gas-phase reaction [NiBr2]2 → 2 NiBr2 by a collision-limit estimate on ωB97M(2)//PBE0-D3(BJ) (remark: not checked against measurements; a ground state's spin is unsure) → log10 of the upper-bound first-order rate constant (s⁻¹) in the high-pressure limit at 200 °C 2.7, log10 of the upper-bound first-order rate constant (s⁻¹) in the high-pressure limit at 300 °C 5.2, log10 of the upper-bound first-order rate constant (s⁻¹) in the high-pressure limit at 400 °C 7.0
unpassivated Ru(0001) surface, reaction W(CO)6 → W(CO)5* + CO* (dissociative adsorption), 1.01 nm² cell by transition-state theory on rev-vdW-DF2//r2SCAN+rVV10 (remark: r2SCAN+rVV10 missed its lab check on barriers; a lower path may exist) → log10 k (s⁻¹) for barrier crossing starting from an intermediate, 100 °C 8.8, log10 k (s⁻¹) for barrier crossing starting from an intermediate, 200 °C 9.6, log10 k (s⁻¹) for barrier crossing starting from an intermediate, 300 °C 10.1, log10 k (s⁻¹) for barrier crossing starting from an intermediate, 400 °C 10.5
bare Cu(111), C atom (in C6H6N; bonded to H and 2 C, and to Cu of the surface) of the adsorbed product of the step aniline → NHPh* + H* (aniline dissociates at a bond to H), coverage 1.14 per nm² by RPBE ΔSCF on r2SCAN+rVV10 geometries (remark: not checked against measurements; the product may have lower forms) → C 1s BE shift from C coordinated to H and 2 C in gaseous aniline (bonds to heavy atoms 1.39 and 1.40 Å), aligned to the vacuum level by adding the WF of the adsorbate-free surface -0.91 eV
non-crystalline SiO2 with 4.1 surface OH groups per square nanometer, (cyclopentadienyl)trimethoxohafnium adsorbed on a full inhibitor layer of bis(dimethylamino)dimethylsilane (bound by SiMe2(NMe2)2 + H* → SiC4H12N* + C2H7N; 2.1 per nm²), less one molecule per cell,, 1.45 nm² cell by ωB97M-V//r2SCAN+rVV10 (remark: not checked against measurements; one patch of a glass that a learned potential made; the reference layer relaxed to a lower form; the slab has a lower form) → molecular ΔE_ads (negative for binding) -0.98 eV